Calculated properties

We ran r2SCAN on CoPt8 (301) [#139] and found that its work function is 5.55 eV.

When Al3Ba2Ge (110) [#25] is calculated with r2SCAN, the work function is 3.02 eV.

We ran r2SCAN on Cu4Ge4Sr3 (017) [#71] and found that its work function is 3.44 eV.

We ran r2SCAN on CsCl-type MnZn (110) and found that its work function is 4.57 eV.